First-principles data

When the (10-11) surface plane of Ga2Ir2Ta2Zr (space group No. 166) (3.7-Å-thick slab) is calculated with r²SCAN+SOC, the density of states within about 0.2 eV of the Fermi level is 1.011 states/eV per atom. When gadolinium monosilicide (space group No. 62) is calculated with HSE06, the density of states within about 0.2 eV of the Fermi level is 0.494 states/eV per atom, the spin polarisation near the Fermi level is -21.19 % and the largest spin moment on one atom is 7.212 μB. When AuMg2Ba (space group No. 160) is calculated with PBEsol, the density of states within about 0.2 eV of the Fermi level is 0.625 states/eV per atom, the mean Fermi velocity is 4.885 10⁵ m/s, the shear modulus (Hill average) is 13.25 GPa, the Young's modulus (Hill average) is 34.92 GPa, the elastic constant C11 is 66.33 GPa and the elastic constant C12 is 34.09 GPa. When the (100) surface plane of Ga2Zn2Au5 (space group No. 12) (13.8-Å-thick slab) is calculated with PBEsol, the density of states within about 0.2 eV of the Fermi level is 0.338 states/eV per atom.